Crystal & Space group & Case & Functional & Remark & Result \\
\hline
an N vacancy near the interface of Si4O5N2 on Si(001) & - & 1.9 Å into the amorphous Si4O5N2 from interface 2, at a site bonded to 3 Si & hybrid DFT (HSE06) & one site in one model; the defect moves or rebonds away from this site & net spin moment (charge state +1) 0.00 μB; shortest distance across the vacancy, Si-Si (charge state +1) 2.93 Å \\
one In atom on a perfect GaSe monolayer without a substrate & - & - & r2SCAN+rVV10 & this method missed its lab check & binding energy (at its deepest site, against the free atom, positive if bound) 0.80 eV; energy relative to the free atom (at the transition state for passing through) 1.18 eV; energy relative to bulk In (at its deepest site) 1.84 eV; energy relative to bulk In (at the transition state for passing through) 3.83 eV \\
zinc-blende gallium(III) arsenide & - & bismuth substitutional on gallium (Bi$_\text{Ga}$), charge state 0, 1×10²⁰ defects per cm³ & HSE06 (partly with r2SCAN force constants) + T-matrix and Boltzmann transport & the same calculation in r2SCAN missed its lab check; from a small supercell, whose images affect the defect strongly & mean phonon-defect scattering rate (0.5 THz) 0.26 ns⁻¹; mean phonon-defect scattering rate (1 THz) 17 ns⁻¹; mean phonon-defect scattering rate (1.5 THz) 74 ns⁻¹; mean phonon-defect scattering rate (2 THz) 88 ns⁻¹; mean phonon-defect scattering rate (3 THz) 55 ns⁻¹; mean phonon-defect scattering rate (4 THz) 13 ns⁻¹ \\
IGZO & P2/m & silicon-vacancy pair (Si$_\text{Ga}$–V$_\text{In}$), Ga and Zn ordered in rows, charge -1, spin 1/2, on the In site with 6 O at a mean 2.19 Å, about C1 symmetry, nucleus: In with 6 O at 2.09 to 2.25 Å, 2.24 Å from the atom with the most spin & DD-PBE0 on HSE06 geometries & the isotropic part lacks core polarization & isotropic ¹¹⁵In hyperfine coupling a -69.5 MHz; axial ¹¹⁵In hyperfine coupling b (A∥ = a + 2b) -2.10 MHz \\
wurtzite-type Al$_{0.67}$Sc$_{0.33}$N with calcium substituted on 4.17% and silicon on 4.17% of the cation sites & - & relaxed lattice parameters and positions (zero stress), one Al$_{28}$Sc$_{16}$Si$_2$Ca$_2$N$_{48}$ SQS, no configurational averaging & DFT (r2SCAN) & not checked against measurements & lattice constant a 3.281 Å; lattice constant c 5.050 Å \\
carbon & Fd$\bar{3}$m & under [111] uniaxial tensile stress & DFT (r2SCAN) & - & lowest phonon frequency (over a small supercell's wavevectors without the translations, negative if imaginary, at 12.5% tensile strain) 13.45 THz \\
gaseous Ni(mmp)2 & - & mmp: 1-methoxy-2-methyl-2-propoxo & r2SCAN-D4//PBE0-D3(BJ) & - & energy of the broken-symmetry singlet relative to the triplet 23.4 kJ/mol \\
the intermediate in the aqueous oxidation of the Si-Ge bond of SiH(SiH3)2-GeH3 (a cluster model of SiGe) by HO2⁻ & - & 3 further explicit waters, etchant at 1 mol/L, multistep oxidation; at this point: adduct & B3LYP-D4/C-PCM & - & Si-Ge distance (bond to the leaving group) 2.668 Å; Si-O distance (new bond) 1.835 Å; angle between the new bond and the bond to the leaving group 175 degrees \\